| compound | space group | theory | result |
|---|---|---|---|
| monoclinic CuUI6 | C2, #5 | r²SCAN+U+rVV10 | field gradient Vzz (Cu) 2.26 ×10²¹ V/m²; field gradient's asymmetry (Cu) 0.64; quadrupole coupling size (Cu) 12.0 MHz; highest NQR line (Cu) 6.42 MHz |
| Na2CeAcTe4 | P2/m | r²SCAN+rVV10 | field gradient Vzz (Ac) 4.52 ×10²¹ V/m²; field gradient's asymmetry (Ac) 0.49 |
| Tb4SiBr6 | Pbam | r²SCAN+rVV10 | field gradient Vzz (Si) -0.53 ×10²¹ V/m²; field gradient's asymmetry (Si) 0.17 |
| tetragonal Ag4Zn5Ga | P4/mmm, #123 | r2SCAN meta-GGA | field gradient Vzz (Ga) -1.03 ×10²¹ V/m²; field gradient's asymmetry (Ga) 0.00; quadrupole coupling size (Ga) 4.25 MHz; highest NQR line (Ga) 2.12 MHz |
| ScRhZn | P-62m | r2SCAN meta-GGA | field gradient Vzz (Sc) -1.83 ×10²¹ V/m²; field gradient's asymmetry (Sc) 0.83; quadrupole coupling size (Sc) 9.73 MHz; highest NQR line (Sc) 1.93 MHz; field gradient Vzz (Zn) 5.18 ×10²¹ V/m²; field gradient's asymmetry (Zn) 0.50 |
| RbK2GdCr2O8 | C2 | r²SCAN+U | field gradient Vzz (Cr) 6.83 ×10²¹ V/m²; field gradient's asymmetry (Cr) 0.84; quadrupole coupling size (Cr) 24.8 MHz; highest NQR line (Cr) 13.8 MHz |
| tetragonal Ca2Pt4GaGe3 | P-4m2, #115 | r2SCAN meta-GGA | field gradient Vzz (Ca) 1.13 ×10²¹ V/m²; field gradient's asymmetry (Ca) 0.30; quadrupole coupling size (Ca) 1.11 MHz; highest NQR line (Ca) 0.236 MHz; field gradient Vzz (Ga) -4.09 ×10²¹ V/m²; field gradient's asymmetry (Ga) 0.00 |
| NaCeP4O12 | P21/c | r²SCAN+U | field gradient Vzz (Na) 0.64 ×10²¹ V/m²; field gradient's asymmetry (Na) 0.50; quadrupole coupling size (Na) 1.61 MHz; highest NQR line (Na) 0.841 MHz |